Calculated properties

When ReMnAl2Ge2 (P-4m2) is calculated with PBEsol, the net spin moment is 0.45 Bohr magnetons per atom.
We ran rigid-ion Morse (force field) on Zn4SnSiO8 (I-4) (-1% biaxial strain in the (110) plane) and found that its atomic volume is 12.3 Å3/atom.
We ran PBE on ordered W3Ga0.5Al0.5 (Pm-3) and found that its average DOS within approximately ±0.2 eV of the Fermi level is 0.388 states/eV per atom.
When Sc2AlP3 (P-6m2) (at 10 GPa) is calculated with PET-OMAD-S (machine-learned potential), the atomic volume is 16.3 Å3/atom.